Computed values

Compound	Case	Theory	Remark	Result
bare W(110)	bis(cyclopentadienyl)dimethylhafnium adsorbed on a full inhibitor layer of ethanol (bound by EtOH → C2H5O* + ½ H2; 6.7 per nm²), less one molecule per cell,, 1.48 nm² cell, gas at 10 Pa	transition-state theory on r2SCAN+rVV10	not checked against measurements; the reference layer relaxed to a lower form; with estimated vibrations	log10 of the equilibrium fractional coverage by the intact molecule at 250 °C, ignoring reactions -8.1
non-crystalline SiO2 with 4.1 surface OH groups per square nanometer	TaCl5 adsorbed, lateral cell area 1.45 nm², under 10 Pa of gas	transition-state theory on HSE06-D3(BJ)//r2SCAN+rVV10	not checked against measurements; one patch of a glass that a learned potential made; the slab has a lower form	log10 of the equilibrium fractional coverage by the intact molecule at 250 °C, ignoring reactions -2.6
amorphous Si3N4 with 4.3 NH2 and 4.3 NH per nm²	bis(ethylcyclopentadienyl)ruthenium adsorbed on a full inhibitor layer of butanoic acid (bound by nPrCOOH + NH2* → C4H7O2* + NH3; 4.3 per nm²), less one molecule per cell,, 1.16 nm² cell, gas at 10 Pa	transition-state theory on optB88-vdW//r2SCAN+rVV10	not checked against measurements; one patch of a glass that a learned potential made; the slab has a lower form; with estimated vibrations	log10 of the equilibrium fractional coverage by the intact molecule at 250 °C, ignoring reactions -5.5
non-crystalline Al2O3 with 7.2 surface OH groups per square nanometer	MoCl5 adsorbed on a full inhibitor layer of hexafluoroacetylacetone (enol) (bound by Hhfac + OH* → C5HO2F6* + H2O; 2.7 per nm²), less one molecule per cell,, lateral cell area 1.11 nm², under 10 Pa of gas	transition-state theory on optB88-vdW//r2SCAN+rVV10	not checked against measurements; one patch of a glass that a learned potential made; the slab has a lower form; with estimated vibrations	log10 of the equilibrium fractional coverage by the intact molecule at 400 °C, ignoring reactions -7.0